{"compound": "orthorhombic Pca2_1 ZrO2:Al (6.25% of cation sites) with compensating vacancies on 1.56% and additional uncompensated vacancies on 1.56% of the O sites", "system": "0 GPa, one Zr30Al2O62 quasirandom supercell, spatially uniform +P to −P switching, cross-plane oxygen motion through Pbcm", "method": "r2SCAN meta-GGA", "remark": "not checked against measurements", "polarization switching barrier [meV per formula unit]": 139.6, "energy difference between the reversed and initial states at fixed dopant positions [meV per formula unit]": 32.9, "half the switched polarization along c [μC/cm²]": 73.6}
{"compound": "bare, unpassivated (-111) surface of the monoclinic polymorph of HfO2", "system": "C atom (bonded to 2 H, C and Zn) of intact adsorbed ZnEt2, adsorbate coverage of 0.76 per nm²", "method": "r²SCAN+rVV10", "r(C-H) [Å]": 1.10, "d(C–C) [Å]": 1.53, "r(C-Zn) [Å]": 1.98, "z coordinate relative to the highest non-hydrogen atom of the slab without adsorbate [Å]": 1.7}
{"compound": "Sn in place of one Si atom 3.2 Å below the Si-terminated Mo3Si(110) surface", "method": "RPBE on rescaled rev-vdW-DF2 geometries", "remark": "the same calculation in rev-vdW-DF2 missed its lab check on pure metals", "impurity formation energy E_form for Sn in place of Si, relative to the elemental solids α-Sn and Si [eV]": 1.83}
{"compound": "silicon-doped ZrO2, monoclinic P21/c polymorph, 12.5% cation-site doping", "system": "fully relaxed Zr28Si4O64 supercell, one special quasi-random structure", "method": "GGA-PBEsol", "remark": "a more distorted form of the stress-free monoclinic phase is lower", "ε_r^S (static, mean)": 21.1, "minimum principal static dielectric constant (clamped, constant strain)": 17.2, "second-largest principal static permittivity at constant strain": 21.2, "largest principal static dielectric constant at fixed strain": 24.9}
{"compound": "five-coordinate site of ScF3(100)", "system": "reaction Sc* + 3 F* + 2 pyridine(g) → Sc vacancy + ScF3(py)2(g) (py = pyridine) at a top Sc atom (originally bonded to 5 F), 1.62 nm² surface cell", "method": "HSE06-D3(BJ)//r²SCAN+rVV10", "remark": "not checked against measurements; the vacancy's form may be peculiar to r2SCAN+rVV10", "overall reaction energy per removed atom [eV]": 3.21}
{"compound": "trigonal Pd2In3", "space_group": "P-3m1", "method": "r²SCAN with spin–orbit coupling", "remark": "not checked against measurements", "total Fermi surface area, summed over both spins [Å⁻²]": 20.6, "average Fermi velocity [×10⁵ m/s]": 10.1, "electronic density of states at the Fermi energy, N(E_F) [states/(eV atom)]": 0.268}
{"compound": "amorphous InGaZnO4 of low density (5.53 g/cm³)", "system": "O atom (neighbours Ga at 1.84 Å (which has 4 O), Zn at 2.05 Å (4 O), Zn at 2.14 Å (4 O), Zn at 2.21 Å (5 O)), defect-free, quenched sample 5", "method": "HSE06 ΔSCF on r²SCAN geometries", "remark": "not checked against measurements; a learned potential made the glass", "core-electron binding energy shift ΔCEBE of O 1s from the O mean in the defect-free film [eV]": -0.05}
{"compound": "NiSi", "space_group": "Pnma", "system": "randomly placed P atoms on Si sites, 3.1 per 100 lattice sites, or 6% of the Si sites", "method": "GGA-PBEsol", "typical nearest-neighbour P–P separation [Å]": 4.58, "typical distance d(P–Si) to the closest Si atom [Å]": 2.67, "typical distance d(P–Ni) to the closest Ni atom [Å]": 2.21, "typical nearest-neighbour Si–Si separation [Å]": 2.65, "typical distance d(Si–Ni) to the closest Ni atom [Å]": 2.27, "typical nearest-neighbour Ni–Ni separation [Å]": 2.64}
{"compound": "antipolar Pbca-Hf0.5Zr0.5O2 with 12.5% of the host cations replaced by gadolinium and 12.5% by niobium", "system": "fully relaxed Hf12Zr12Gd4Nb4O64 supercell, one special quasi-random structure", "method": "DFT-LDA", "remark": "not checked against measurements", "short lattice constant of the pseudocubic cell [Å]": 4.994, "median of the three pseudocubic lattice parameters [Å]": 5.045, "length of the longest pseudocubic cell edge [Å]": 5.209}
{"compound": "Ru/o-Hf0.5Zr0.5O2/Ru stack in short circuit ((111)-oriented Pca2_1 film, (0001)-oriented metal)", "system": "6 cation planes thick, ordered alloy, hcp Ru strained to fit the film, abrupt single-domain model, polarization counted from cubic fluorite, with La in place of all the outermost cations and 1/2 O removed for each outermost cation at its top interface, polarized toward the top interface", "method": "r²SCAN+rVV10", "remark": "the same calculation in HSE06 missed its lab check", "n-type Schottky barrier with polarisation pointing away from the interface [eV]": 1.75, "Schottky barrier for electrons Φ_Bn (P toward the contact) [eV]": 2.20, "hole Schottky barrier height with polarization pointing away from the interface [eV]": 2.77, "hole Schottky barrier height with polarization pointing toward the interface [eV]": 2.32}
{"compound": "hafnon (hafnium silicate)", "system": "V_O-B_Si associate, most favourable atomic arrangement for each defect charge", "method": "DD-r²SCAN", "remark": "not checked against measurements", "defect relaxation volume in charge state +2 at E_F = E_VBM [Å^3]": -1.4, "ΔV_rel (q = +2, E_F = E_C) [Å^3]": 6.4}
{"compound": "β-Si3N4(0001) with 6.0 OH and 6.0 NH per nm²", "system": "reaction O-H* + Ru(EtCp)2 → O-Ru(EtCp)* + EtCpH (Ru(EtCp)2 = bis(ethylcyclopentadienyl)ruthenium) at a full inhibitor layer of bis(dimethylamino)dimethylsilane (bound by SiMe2(NMe2)2 + H* → SiC4H12N* + C2H7N; 2.0 per nm²), less one molecule per cell,, 1.50 nm² cell, gas at 10 Pa", "method": "transition-state theory on HSE06-D3(BJ)//r²SCAN+rVV10", "remark": "not checked against measurements; from a constrained structure, not a true saddle; the slab has a lower form; with estimated vibrations", "log10 of the net turnover frequency in s⁻¹ at 150 °C, neglecting competing reactions": -16.2, "log10 of the net turnover frequency in s⁻¹ at 250 °C, neglecting competing reactions": -12.1, "log10 of the net turnover frequency in s⁻¹ at 350 °C, neglecting competing reactions": -9.3}
{"compound": "amorphous oxide with a metal composition of In:Ga:Zn = 4:1:1", "system": "O atom (bonded to 3 In and 1 Ga at 1.85 to 2.35 Å), sample 3, generated by quenching, no defect introduced", "method": "LAK on r²SCAN geometries", "remark": "such values missed their lab check; a learned potential made the glass", "¹⁷O quadrupole coupling constant (C_Q) [MHz]": 3.29}
{"compound": "CH3N(CH3)CCH2 on Al/Ni-terminated NiAl(110)", "method": "optB88-vdW//rev-vdW-DF2", "remark": "the same calculation in rev-vdW-DF2 missed its lab check", "formation energy E_f with respect to gaseous CH4, NH3 and H2 [eV]": 3.80}
{"compound": "tBuCOOH adsorbed on Co(0001), with a full layer of H in fcc hollows", "system": "non-dissociative adsorption, θ = 1.19 nm⁻²", "method": "r²SCAN+rVV10", "adsorbate net charge from Bader analysis [e]": -0.02, "ΔWF on adsorption [eV]": -0.38, "unsigned net spin moment of the adsorbate by Hirshfeld population analysis [μB]": 0.00}
{"compound": "OH-passivated 4H-SiC(0001) (one Si–OH bond per topmost Si)", "system": "reaction Mo(CO)6 → Mo(CO)5* + CO, 0.98 nm² supercell", "method": "ωB97M-V//r²SCAN+rVV10", "remark": "not checked against measurements; on the hexagonally stacked one of this polytype's two terraces", "reaction energy with the products still adsorbed, referenced to the separated reactants [eV]": 0.31, "energy of the separated products relative to the separated reactants [eV]": 0.48, "byproduct desorption energy, E_des [eV]": 0.17}
{"compound": "single gas-phase pair of neutral In and Hf atoms", "system": "lowest electronic state found, head-on collision, vs. center-of-mass energy", "method": "scalar-relativistic CCSD(T)", "remark": "not checked against measurements; lacks spin-orbit coupling, which matters here; less sure, as one determinant describes the pair poorly", "classical turning point at 1 eV [Å]": 2.190, "classical turning point at 3 eV [Å]": 2.051, "classical turning point at 10 eV [Å]": 1.807}
{"compound": "w-Al0.75Sc0.25N:Gd with Gd at 8.33% of cation sites", "system": "fully relaxed Al32Sc12Gd4N48 supercell, one special quasi-random structure", "method": "GGA-PBEsol", "v_L along c at constant D [km s⁻¹]": 7.99}
{"compound": "pristine Ru(0001)", "system": "one impact of a neutral 5 eV F atom, 0° off normal, aimed 0.1 Å from the uppermost Ru, initial line of flight 0.10 Å from top Ru and 1.48 Å from Ru at depth 2.0 Å, T_sub = 0 K", "method": "r²SCAN molecular dynamics", "remark": "one trajectory, not a mean", "maximum F penetration depth (measured from the highest target atom, negative above it) [Å]": -1.37, "closest approach d_min of the incident particle to any Ru atom [Å]": 1.39}
{"compound": "amorphous Ta2O5 with 4.7 OH per nm², carrying the product of O-H* + Ru(dmbd)(CO)3 → O-Ru(CO)3(dmbd·H)*", "system": "reaction Ru(CO)3(dmbd·H)* + H2 → RuH(CO)3* + dmbd·H2, 1.27 nm² cell, gas at 10 Pa", "method": "transition-state theory on rev-vdW-DF2//r²SCAN+rVV10", "remark": "not checked against measurements; a higher saddle may lie on the way; one patch of a glass that a learned potential made; the precursor's own reaction is doubtful; the slab has a lower form", "log10 of the net turnover frequency in s⁻¹ at 150 °C, neglecting competing reactions": -6.4, "log10 of the net turnover frequency in s⁻¹ at 250 °C, neglecting competing reactions": -4.6, "log10 of the net turnover frequency in s⁻¹ at 350 °C, neglecting competing reactions": -3.4, "log10 of the net turnover frequency in s⁻¹ at 450 °C, neglecting competing reactions": -2.5}
{"compound": "wurtzite AlN with Si on 6.25% of the cation sites and compensating vacancies on 2.08% of the cation sites", "system": "stress-free, one quasi-random Al44Si3N48 cell, lowest unconstrained path found for polarization reversal in 48 formula units", "method": "DFT-LDA", "remark": "not checked against measurements", "polarization switching barrier [meV per formula unit]": 70.2}
{"compound": "the reaction Mo((CH3)3CN)2Cl2* → Mo(CH3C(CH2)(CH3)N)((CH3)3CN)Cl2* + H* on Mo(110) precovered with 6.8 N per nm²", "system": "1.75 nm² cell", "method": "rev-vdW-DF2", "remark": "this method puts whole depositions too far uphill; the surface itself rearranges; the layer rearranges into a higher form than its reference, and a lower one may exist; it may split as it lands", "reaction energy at infinite separation of the adsorbed species [eV]": -0.31}
{"compound": "amorphous oxide with a metal composition of In:Ga:Zn = 2:3:1", "system": "Ga atom (neighbours O at 1.81, 1.82, 1.86 and 2.00 Å; nearest metal Ga at 3.14 Å; 2.42 Å from the defect) at interstitial H (charge +1; as a hydroxyl; nearest metals Ga at 2.4 Å, Zn at 2.8 Å, In at 2.8 Å, In at 3.4 Å and In at 3.5 Å)", "method": "r2SCAN meta-GGA", "remark": "not checked against measurements; a learned potential made the glass; without the cell's charged background, about 0.2 eV higher per unit of positive charge; with the core hole its sign may differ", "Ga 1s binding energy shift without final-state effects, relative to the Ga average in the defect-free film [eV]": 0.44, "initial-state Ga 1s core-level binding energy shift relative to the same atom in the defect-free structure [eV]": 0.61}
{"compound": "wurtzite Al0.75Sc0.25N with La on 8.33% of the cation sites", "system": "(0001) film at -3% biaxial strain, one quasi-random Al32Sc12La4N48 cell, single domain", "method": "DFT-LDA", "remark": "the same calculation in r2SCAN+rVV10 missed its lab check", "effective d33 of a film clamped by its substrate, along the film normal [pm/V]": 7.45}